According to GW (G0W0@r2SCAN), Pb3SnHgTe5 in R3m has a calculated minimum direct band gap of 0.677 eV.

According to HSE06 hybrid DFT, ZnHfO3 in R-3 has a calculated minimum direct band gap of 5.856 eV.

At the HSE06 hybrid DFT level, Ca3Ga2O6 in I4/mmm (+1% uniaxial strain along [100]) shows a calculated minimum direct band gap of 4.073 eV and a median optical excitation energy of 10.34 eV.

At the PBE0 level, NaGaTe₂ in P4̄m2 shows a calculated minimum direct band gap of 1.858 eV and a median optical excitation energy of 5.956 eV.